Computed values

Q: What does HSE06@PBE give for KNaGeAs2 (Ima2, orthorhombic)?
A: The computed Eg^dir is 1.389 eV.

Q: What does r2SCAN give for SnSi3O8 (P2/m, monoclinic) (uniaxial [001] strain of -1.5%)?
A: The me* is 0.44 m0.

Measurements on unstrained Sr2Nb2O7 (layered perovskite, Cmc21) find a band gap of 3.9 eV.
Task: estimate the PBEsol result for strontium pyroniobate (Sr2Nb2O7) (Cmc21, orthorhombic) (under biaxial strain of -1.5% in the (100) plane).
Answer: computed bandgap energy 2.6 eV

Task: estimate the SCAN result for HfVWC2 (R3m, rhombohedral).
Answer: E_f -0.5 eV/atom

Q: What does SevenNet-0 (machine-learned potential) give for SnSi2Ge3 (Imm2, orthorhombic)?
A: The mean atomic volume is 24 Å³ per atom.

Task: estimate the RPBE result for SnSi3 (Imm2, orthorhombic) (lattice fixed to that of GeSi3) (remark: doubtful: the gap is so narrow that the bands may be crossed or inverted).
Answer: computed Eg^dir 0.298 eV

Task: estimate the r2SCAN result for YGa3N4 (Pm-3m, cubic).
Answer: compression modulus 190 GPa

Q: What does MACE-MPA-0+D3(BJ) (machine-learned potential) give for Li2TaNbO6 (R3, rhombohedral) (2 GPa)?
A: The mean atomic volume is 10 Å³ per atom.